Task: estimate the rev-vdW-DF2 result for the decomposition step of surface-bound cyclic C(CH2CH3)CH2CH2CH2CH2 to cyclic C(CH2CH3)CH2CH2CH2CH plus adsorbed H on Mo(110) (remark: not checked against measurements).
Answer: reaction energy (each species adsorbed separately) -0.83 eV

Task: estimate the rev-vdW-DF2 result for the reaction Al(CH3CH(CH2)CH3)3Cl* → Al(CH3CH(CH2)CH3)2Cl* + CH3CH(CH2)CH3* on Al-terminated θ-CuAl2(001) (remark: this method puts whole depositions too far uphill).
Answer: reaction energy (each species adsorbed separately) -0.43 eV